Calculated properties

With RPBE//rev-vdW-DF2, we obtain for the reaction Rh(cyclo[CH2CH2CHCHCH2CHCHCH])(acac)* → Rh(acac)* + cyclo[CH2CH2CHCHCH2CHCHCH]* on Rh(100) (acac: acetylacetonate) (remark: this method puts whole depositions too far uphill) a reaction energy (each species adsorbed separately) of -0.29 eV. Calculations on the dissociation of adsorbed CH3CH2OH into adsorbed CH3CH2O and H on the Ir(111) surface precovered with 1.9 MeCp ligands per nm² (lateral cell area: 1.61 nm²) with RPBE//rev-vdW-DF2 (remark: not checked against measurements) yield a reaction energy (each species adsorbed separately) of 0.16 eV.